| formula | space group | method | reflectivity for light of wavelength 450 nm [%] | reflectivity for light of wavelength 550 nm [%] | reflectivity for light of wavelength 633 nm [%] | reflectivity for light of wavelength 650 nm [%] |
|---|---|---|---|---|---|---|
| lanthanum nickel silicide La3Ni2Si2 | Immm | r²SCAN | 49 | 49 | 52 | 52 |
| Y2HfNbN4 | P2/m | r²SCAN | 23 | 57 | 68 | 69 |
| Ag4Sb3S8 | R-3m | r²SCAN | 35 | 30 | 29 | 28 |
| intermetallic CaAu2In4 | Cmmm | r²SCAN | 79 | 77 | 78 | 78 |
| intermetallic SrMg2Au2Ga2 | R-3m | r²SCAN | 43 | 44 | 56 | 58 |
| intermetallic Pd6Pt5Cu | Cmmm | r²SCAN | 68 | 73 | 77 | 77 |
| intermetallic SrRhPtGa2 | P4/nmm | r²SCAN | 53 | 63 | 64 | 64 |
| scandium cobalt gold carbide Sc2CoAuC | P4/mmm | r²SCAN | 47 | 43 | 41 | 41 |
| BiHfTe | R-3m | r2SCAN+rVV10 | 47 | 49 | 55 | 55 |
| calcium platinum silicide Ca3Pt2Si4 | C2/m | r²SCAN | 37 | 47 | 45 | 45 |
| intermetallic LaHfNbIr2 | I-4m2 | r²SCAN | 44 | 53 | 53 | 53 |
| iron iridium phosphide FeIrP | F-43m | r²SCAN | 62 | 58 | 60 | 61 |
| BaMg11Zn | C2/m | r²SCAN | 82 | 81 | 81 | 81 |
| intermetallic YPdCuZn | R3m | r²SCAN | 44 | 57 | 68 | 70 |
| intermetallic VAu2 | Immm | r²SCAN | 48 | 47 | 50 | 51 |
| erbium cobalt carbide ErCoC2 | Amm2 | r²SCAN | 39 | 34 | 38 | 39 |